Computed values

Compound & System & Method & Remark & Thermochemical threshold energy at 0 K [eV] \\
\hline
the gas-phase dissociative electron attachment e⁻ + (CF3)2CHOH → (CF3)2COH + H⁻ & parent molecule: hexafluoroisopropanol & B2GP-PLYP-D3(BJ)//ωB97X-D3(BJ) & not checked against measurements & 3.48 \\
the gas-phase dissociative ionization e⁻ + TiBr → Ti + Br⁺ + 2 e⁻ & - & r2SCAN-D4//ωB97X-D3(BJ) & not checked against measurements; includes a large, rough spin-orbit shift; a ground state's spin is unsure & 16.35 \\
gas-phase electron-impact dissociative ionization Sc(SH)3 + e⁻ → SH⁺ + Sc(SH)2 + 2e⁻ & - & CCSD(T)//ωB97X-D3(BJ) & not checked against measurements & 14.41 \\
gas-phase dissociative ionization e⁻ + ZrF4(thf) → ZrF3(thf)⁺ + F + 2 e⁻ & thf: tetrahydrofuran & PBE0-D3(BJ)//ωB97X-D3(BJ) & not checked against measurements & 12.08 \\
formation of the loosely bound complex HfF3(OH2)⁻ and a free F atom by DEA to HfF4(OH2) in the gas phase & - & r2SCAN-D4//ωB97X-D3(BJ) & not checked against measurements & 6.29 \\
the gas-phase dissociative electron attachment e⁻ + MoCl(NMe2) → Mo(NMe2)⁻ + Cl & - & B2GP-PLYP-D3(BJ)//ωB97X-D3(BJ) & not checked against measurements; spin-contaminated & 4.15 \\
gas-phase ion-pair formation e⁻ + CoMe(CO)4 → Co(CO)4⁺ + CH3⁻ + e⁻ & - & ωB97M-V//ωB97X-D3(BJ) & not checked against measurements; far from the other functionals; the double hybrid and the other functionals disagree; a ground state's spin is unsure & 8.56 \\
gas-phase dissociative ionization e⁻ + MoO2MeCl → MoO2Cl + CH3⁺ + 2 e⁻ & - & r2SCAN-D4//ωB97X-D3(BJ) & not checked against measurements & 13.06 \\
the gas-phase ion-pair formation e⁻ + HfH(NMe2)2 → HfH(NMe2)⁺ + NMe2⁻ + e⁻ & - & PBE0-D3(BJ)//ωB97X-D3(BJ) & not checked against measurements & 9.78 \\
dissociative electron capture by gaseous SnH2(CF3) to give SnH(CF3) + H⁻ & - & PBE0-D3(BJ)//ωB97X-D3(BJ) & not checked against measurements & 1.31 \\
the gas-phase ion-pair formation e⁻ + GeH2(NCMe) → GeH(NCMe)⁺ + H⁻ + e⁻ & NCMe: acetonitrile & PBE0-D3(BJ)//ωB97X-D3(BJ) & not checked against measurements & 8.38 \\
gas-phase dissociative ionization e⁻ + MnMe(CO)3 → Mn(CO)3⁺ + CH3 + 2 e⁻ & - & ωB97M-V//ωB97X-D3(BJ) & not checked against measurements; a ground state's spin is unsure & 8.37 \\
dissociative electron capture by gaseous GaCl(NH2) to give Ga(NH2) + Cl⁻ & - & ωB97M-V//ωB97X-D3(BJ) & not checked against measurements & -1.20 \\
gas-phase dissociative ionization e⁻ + SnCl3(NEt2) → SnCl2(NEt2)⁺ (as loosely held pieces) + Cl + 2 e⁻ & - & B2GP-PLYP-D3(BJ)//ωB97X-D3(BJ) & not checked against measurements & 9.22 \\
gas-phase dissociative ionization e⁻ + Sn(OH)(Me-amd) → Sn(Me-amd)⁺ + OH + 2 e⁻ & Me-amd: N,N'-dimethylacetamidinato & ωB97M-V//ωB97X-D3(BJ) & not checked against measurements & 9.55 \\
gas-phase ion-pair formation e⁻ + Mo(NtBu)Me2 → MoMe2⁻ + NtBu⁺ (rearranged) + e⁻ & - & B2GP-PLYP-D3(BJ)//ωB97X-D3(BJ) & not checked against measurements; a ground state's spin is unsure & 10.33 \\
the gas-phase dissociative ionization e⁻ + GaMe(AsH3) → GaMe⁺ + AsH3 + 2 e⁻ & - & B2GP-PLYP-D3(BJ)//ωB97X-D3(BJ) & not checked against measurements & 7.90 \\
gas-phase electron-impact dissociative ionization e + SiHFBrI → SiHBrI⁺ + F + 2e & - & PBE0-D3(BJ)//ωB97X-D3(BJ) & not checked against measurements & 13.71 \\
SiCl3⁻ + NCO channel of dissociative attachment to SiCl3(NCO) in the gas phase & - & r2SCAN-D4//ωB97X-D3(BJ) & not checked against measurements & 2.14 \\
gas-phase dissociative electron attachment e⁻ + AlMe2(NiPr2) → AlMe(NiPr2) + CH3⁻ & - & r2SCAN-D4//ωB97X-D3(BJ) & not checked against measurements & 3.38 \\
gas-phase electron-impact dissociative ionization GeH(NH2)2 + e⁻ → NH2⁺ + GeH(NH2) + 2e⁻ & - & PBE0-D3(BJ)//ωB97X-D3(BJ) & not checked against measurements & 12.98 \\
dissociative electron capture by gaseous BCl(NH3) to give B(NH3) + Cl⁻ & - & CCSD(T)//ωB97X-D3(BJ) & not checked against measurements & 1.36 \\
gas-phase ion-pair formation e⁻ + Me2O → OCH3⁺ (rearranged) + CH3⁻ + e⁻ & parent molecule: dimethyl ether & B2GP-PLYP-D3(BJ)//ωB97X-D3(BJ) & not checked against measurements & 10.66 \\
gas-phase dissociative electron attachment e⁻ + YCl2(NEtMe) → YCl2 + NEtMe⁻ & - & B2GP-PLYP-D3(BJ)//ωB97X-D3(BJ) & not checked against measurements & 3.22 \\